Calculated properties

Within r²SCAN, Pt2Ni2GeSi3 (P4mm) (+2% biaxial strain in the (001) plane, other dimensions held) is found to have a N(E) within ~0.2 eV of EF of 0.265 states/eV per atom.
Within PBE, ScBSe₃ (I-4m2, no. 119) (biaxially strained by +1.5% in the (001) plane) (remark: doubtful) is found to have a N(E) within ~0.2 eV of EF of 0.220 states/eV per atom.
Ag₃Cu₃Sn₂ (Amm2, no. 38) was studied in LDA, where its N(E) within ~0.2 eV of EF equals 0.263 states/eV per atom.
Within LDA, Ti₄InAlN₂ (P-6m2, no. 187) is found to have a N(E) within ~0.2 eV of EF of 0.482 states/eV per atom.
Within rSCAN, MoNiSi (F-43m) is found to have a N(E) within ~0.2 eV of EF of 0.439 states/eV per atom, an average vF of 1.749 10⁵ m/s, a spin polarization ratio near the Fermi energy of 34.87 % and a max. atomic spin moment ms of 1.325 Bohr magnetons.
In the lab, S (Fddd) shows a Young's modulus of 19.5 GPa. In the lab, S (orthorhombic, Fddd) shows a shear modulus of 5.3 GPa (single crystal, 298 K, isotropic aggregate value). Within PBE+D3(BJ), S (sulfur) (Pm-3m, no. 221) is found to have a N(E) within ~0.2 eV of EF of 0.450 states/eV per atom, an arithmetic mean of the Voigt and Reuss shear moduli of 19.40 GPa, a Young's modulus E in the Hill approximation of 54.42 GPa, an elastic stiffness constant C11 of 141.7 GPa, an elastic stiffness constant C12 of 68.62 GPa and an elastic stiffness constant C44 of 12.33 GPa.
Within LDA, hcp silver (uniaxial strain ε = -0.5% along [0001]) is found to have a N(E) within ~0.2 eV of EF of 0.284 states/eV per atom, a strain-induced change in total energy of 0.179 meV/atom and a σ_uniaxial (tensile > 0) of -0.686 GPa.
Within TPSS, LaIr₂ (Fd-3m, no. 227) (remark: doubtful) is found to have a N(E) within ~0.2 eV of EF of 0.496 states/eV per atom.
Within PBEsol, RuCoNiSi₆ (P3m1, no. 156) (+2.25% shear deformation between [11-20] and [0001]) is found to have a N(E) within ~0.2 eV of EF of 0.351 states/eV per atom, a strain-induced change in total energy of 1.096 meV/atom and a σ_shear of 1.198 GPa.
NbReS₄ (P-6m2, no. 187) (at a pressure of 1.5 GPa) was studied in PBE, where its N(E) within ~0.2 eV of EF equals 0.725 states/eV per atom.
Within MS2, Ta (Im-3m) (+0.8% uniaxial strain along [110]) is found to have a N(E) within ~0.2 eV of EF of 1.336 states/eV per atom and an average vF of 5.945 10⁵ m/s.
RhNi₃Al₄ (P4/mmm, no. 123) was studied in PBEsol, where its N(E) within ~0.2 eV of EF equals 0.336 states/eV per atom.
Zr₃Mo₃GaSn (R3, no. 146) was studied in PBEsol, where its N(E) within ~0.2 eV of EF equals 1.119 states/eV per atom.
Within r2SCAN+SOC, YPb3 (Pm-3m) is found to have a N(E) within ~0.2 eV of EF of 0.540 states/eV per atom, an arithmetic mean of the Voigt and Reuss shear moduli of 12.21 GPa, a Young's modulus E in the Hill approximation of 34.09 GPa, an elastic stiffness constant C11 of 62.27 GPa, an elastic stiffness constant C12 of 50.53 GPa and an elastic stiffness constant C44 of 19.86 GPa.
Ru₂B₃ (P6₃/mmc, no. 194) (biaxially strained by +0.5% in the (0001) plane) was studied in r²SCAN, where its N(E) within ~0.2 eV of EF equals 0.193 states/eV per atom, its strain-induced change in total energy equals 0.960 meV/atom and its mean in-plane stress (negative in compression) equals 3.049 GPa.
Measurements on CoFe (Pm-3m) find an ordered moment of 3 μB (CuZn type, for Fe, ordered state). Within RPBE, B2 CoFe (Pm-3m) is found to have a N(E) within ~0.2 eV of EF of 0.649 states/eV per atom, an average vF of 3.729 10⁵ m/s, a spin polarization ratio near the Fermi energy of -53.32 % and a max. atomic spin moment ms of 2.848 Bohr magnetons.
Ni₃Pd (Fm-3m, no. 225) (at a pressure of 2 GPa) was studied in r²SCAN, where its N(E) within ~0.2 eV of EF equals 1.014 states/eV per atom, its average vF equals 3.515 10⁵ m/s, its spin polarization ratio near the Fermi energy equals -74.35 % and its max. atomic spin moment ms equals 0.786 Bohr magnetons.
Cu₃Zn₃P₄ (P-43m, no. 215) was studied in PBE, where its N(E) within ~0.2 eV of EF equals 0.374 states/eV per atom.
Within LAK, SrPd₂Sb₂ (P4/nmm, no. 129) (with the lattice vectors of LaPd₂Sb₂) is found to have a N(E) within ~0.2 eV of EF of 0.438 states/eV per atom.
Within PBE, W3Al (Immm) (+3.6% uniaxial strain along [001], other dimensions held) is found to have a N(E) within ~0.2 eV of EF of 0.720 states/eV per atom, an average vF of 3.755 10⁵ m/s, a strain-induced change in total energy of 22.91 meV/atom and a σ_uniaxial (tensile > 0) of 12.32 GPa.
Within PBEsol, D022 VNi₃ (ε = +1% along [001], all other strain components zero) is found to have a N(E) within ~0.2 eV of EF of 0.675 states/eV per atom, an average vF of 2.711 10⁵ m/s, a strain-induced change in total energy of 1.167 meV/atom and a σ_uniaxial (tensile > 0) of 3.447 GPa.
Experimentally, Pd (Fm-3m) has a shear modulus of 43.44 GPa (fcc (A1)), a Young's modulus of 121 GPa (isotropic mean value), a C11 of 226 GPa (fcc, single crystal, 298 K) and a C12 of 176.1 GPa (0 K, adiabatic). Within r²SCAN, Pd (Fm-3m) is found to have a N(E) within ~0.2 eV of EF of 2.072 states/eV per atom, an average vF of 2.920 10⁵ m/s, an arithmetic mean of the Voigt and Reuss shear moduli of 42.24 GPa, a Young's modulus E in the Hill approximation of 117.9 GPa, an elastic stiffness constant C11 of 218.0 GPa and an elastic stiffness constant C12 of 173.2 GPa.
Within PW91, a sheet of TiOCl (titanium(III) oxychloride) is found to have a N(E) within ~0.2 eV of EF of 0.504 states/eV per atom.
Within PBE, ZrTi3Si4 (Pmm2) (at 15 GPa) is found to have a N(E) within ~0.2 eV of EF of 0.538 states/eV per atom.
TiMo₃C₄ (C2/m, no. 12) was studied in WC, where its N(E) within ~0.2 eV of EF equals 0.439 states/eV per atom.
Within PBEsol, MoB (I41/amd) (+1% biaxial strain in the (100) plane) is found to have a N(E) within ~0.2 eV of EF of 0.338 states/eV per atom, a strain-induced change in total energy of 3.966 meV/atom and a mean in-plane stress (negative in compression) of 6.267 GPa.
Within PBE, Sr₂CuO₃ (distrontium cuprate) (Immm, no. 71) (uniaxial strain ε = -0.75% along [010]) is found to have a N(E) within ~0.2 eV of EF of 0.124 states/eV per atom and a strain-induced change in total energy of 0.444 meV/atom.
GdIn (Pm-3m, no. 221) (with the lattice vectors of CaIn) was studied in PBEsol (remark: doubtful), where its N(E) within ~0.2 eV of EF equals 0.843 states/eV per atom and its spin polarization ratio near the Fermi energy equals -45.66 %.
Sb₅Sn (R32, no. 155) (with the lattice vectors of Au₅Sn) was studied in LDA, where its N(E) within ~0.2 eV of EF equals 0.452 states/eV per atom.
RhAuPb₄ (I422, no. 97) (+2% biaxial strain parallel to (001), zero out-of-plane strain) was studied in PBE, where its N(E) within ~0.2 eV of EF equals 0.584 states/eV per atom, its strain-induced change in total energy equals 8.226 meV/atom and its mean in-plane stress (negative in compression) equals 2.659 GPa.
NbO₂ (niobium dioxide) (I4₁/amd, no. 141) (uniaxial strain ε = -1.5% along [001]) was studied in PBEsol, where its N(E) within ~0.2 eV of EF equals 0.243 states/eV per atom, its strain-induced change in total energy equals 2.619 meV/atom and its σ_uniaxial (tensile > 0) equals -4.381 GPa.
Nb₆PtPd (P4/mmm, no. 123) was studied in PBE, where its N(E) within ~0.2 eV of EF equals 1.048 states/eV per atom.